Simulation summary

Cu1 O4 S1 (P2_1/m, monoclinic) / r²SCAN+U+rVV10 / convex hull distance ΔE_hull: 107 meV per atom / crystallographic density D_x: 3.64 g/cm^3 [measured: Cu1 O4 S1 (chalcocyanite, Pnma): density = 3.89 g/cm³ (calculated from the cell, X-ray cell)]
Pd2 Y3 Zn9 (Immm, orthorhombic) / DFT-r2SCAN / V/N: 17.4 Å³ per atom
Ba2Tb2Cu2Ti2O11 (P4/mmm) / r²SCAN+U / V/N: 12.4 Å³ per atom
Ba1 Bi2 Se4 (Cmcm, orthorhombic) / r²SCAN+rVV10 / effective mass of electrons: 0.23 m_e
C6H6ClN3 (P2_1/c, monoclinic) / r²SCAN+rVV10 / effective mass of electrons: 3.80 m_e
Ba1 Li1 N3 Np1 (Cmcm, orthorhombic) / DFT-HSE06 / calculated energy band gap: 2.41 eV
Co1 Ga1 Ru1 Ta1 (F-43m, cubic) / DFT-r2SCAN / largest sphere-integrated spin magnetisation: 1.38 μ_B
Gd1 Os2 (P6_3/mmc, hexagonal) / DFT-r2SCAN / unscreened plasma frequency: 3.88 eV / rms Fermi velocity ⟨v_F²⟩^(1/2): 3.44 ×10⁵ m/s / ρλ: 12.0 ×10⁻¹⁶ Ω m² / minimum plasma energy ħω_p: 3.61 eV / largest principal value of ω_p: 4.37 eV / best-axis ρλ: 9.44 ×10⁻¹⁶ Ω m²
Cu1 Hg1 O6 Se2 (P2_1/c, monoclinic) / r²SCAN+U / shortest Se–O distance: 1.70 angstrom / shortest Cu–O distance: 1.93 angstrom / shortest Hg–O distance: 2.22 angstrom
C8H11ClOPtS (P-1, triclinic) / r²SCAN+rVV10 / Bader partial charge averaged over Pt sites: 0.38 e / Bader partial charge averaged over H sites: 0.08 e / Bader partial charge averaged over C sites: -0.11 e / Bader partial charge averaged over O sites: -1.34 e / Bader partial charge averaged over S sites: 1.42 e / Bader partial charge averaged over Cl sites: -0.51 e
zinc-blende MgSe / GW (G0W0@r²SCAN) / calculated minimum direct band gap: 4.63 eV / renormalisation factor Z at the valence-band maximum: 0.79 / quasiparticle weight at the conduction band minimum: 0.83 / calculated E_g (with SOC): 4.51 eV / calculated spin-orbit-corrected direct band-gap energy: 4.51 eV [measured: band gap = 4.0 eV (zincblende)]
O19 Re4 Sr7 (C2/m, monoclinic) / DFT-r2SCAN / rate of change of the band gap with pressure: -8.5 meV/GPa / calculated band-gap deformation potential dE_g/d ln V: 0.99 eV / calculated dE_g^dir/d ln V: 0.71 eV / volume dependence of the magnetic moment, ∂ln m/∂ln V: 0.88 / hydrostatic bulk modulus: 116 GPa
Bi1 Ca3 O14 Ru4 (R-3m, rhombohedral) / DFT-r2SCAN / Bader partial charge averaged over Ca sites: 1.61 e / Bader partial charge averaged over Bi sites: 2.15 e / Bader partial charge averaged over Ru sites: 2.06 e / Bader partial charge averaged over O sites: -1.09 e
Sr8MgAu2 (C2/m) / DFT-r2SCAN / N(E_F) with SOC: 0.88 per eV per atom
Ba1 Pd2 Si2 (C2/m, monoclinic) / DFT-r2SCAN / Re ε_r at 633 nm wavelength: -0.73 / absorptive part ε_2 of the complex permittivity for 633 nm light: 16
O8 Rb1 S2 Y1 (P2/c, monoclinic) / r²SCAN with spin–orbit coupling / valence-band spin splitting: 0.00 meV / spin-splitting coefficient α_VB: 0.00 eV Å / conduction-band spin splitting Δ_c: 0.00 meV / SOC-induced spin-splitting parameter α (conduction band): 0.00 eV Å
Co1 Ir4 La2 P3 (P-4m2, tetragonal) / DFT-r2SCAN / ΔH_f: -0.96 eV per atom
CoNi2Cu (P4/mmm) / DFT-r2SCAN / Co atomic magnetic moment μ(Co): 2.03 μ_B / Ni atomic magnetic moment μ(Ni): 0.67 μ_B
Cr1 Mo7 (R-3m, rhombohedral) / DFT-r2SCAN / V/N: 15.3 Å³ per atom
Co3InSnS2 (R-3m) / DFT-r2SCAN / absolute value of eQV_zz/h at the indium nucleus: 467 MHz / highest NQR transition frequency for In: 77.8 MHz / V_zz(Sn): -30.1 ×10²¹ V/m² / asymmetry parameter η of the Sn EFG tensor: 0.00 / V_zz(S): -6.15 ×10²¹ V/m² / asymmetry parameter η of the S EFG tensor: 0.00
Mn1 O4 W1 (P2_1/c, monoclinic) / r²SCAN+U / second-order elastic constant C44: 146 GPa / second-order elastic constant C55: 81.8 GPa / second-order elastic constant C66: 118 GPa / second-order elastic constant C15: 20.5 GPa / second-order elastic constant C25: -28.5 GPa / second-order elastic constant C35: -14.3 GPa
Be(NO3)2·4H2O (I-42d, tetragonal) / r²SCAN+rVV10 / rate of change of the band gap with pressure: 6.2 meV/GPa / calculated band-gap deformation potential dE_g/d ln V: -0.15 eV / calculated dE_g^dir/d ln V: -0.25 eV / hydrostatic bulk modulus: 24.6 GPa
Ga1 Ir1 La2 (P2_1/m, monoclinic) / DFT-r2SCAN / V_zz(Ga): 4.17 ×10²¹ V/m² / asymmetry parameter η of the Ga EFG tensor: 0.58 / absolute value of eQV_zz/h at the gallium nucleus: 17.2 MHz / highest NQR transition frequency for Ga: 9.08 MHz
Al1 Ba3 O9 Sb2 (P-3m1, trigonal) / DFT-r2SCAN / imaginary part of the interband dielectric function at 0.5 eV: 0.00 / imaginary part of the interband dielectric function at 0.75 eV: 0.00 / imaginary part of the interband dielectric function at 1 eV: 0.00 / imaginary part of the interband dielectric function at 1.25 eV: 0.00 / imaginary part of the interband dielectric function at 1.5 eV: 0.22 / imaginary part of the interband dielectric function at 2 eV: 2.1